Calculated properties

[DFT (r2SCAN)] Sr₂Pt₃AgSi₄ in P4̄m2, tetragonal: ε2^inter(0.5 eV) = 78, ε2^inter(0.75 eV) = 54, ε2^inter(1 eV) = 35, ε2^inter(1.25 eV) = 25, ε2^inter(1.5 eV) = 20, ε2^inter(2 eV) = 12
[r²SCAN+rVV10] Y₆SbTe₃Se₂ in C2/m, monoclinic: hyperbolic window width = 0.27 eV, average interband contribution to Im(ε) in the 800–2500 nm range = 17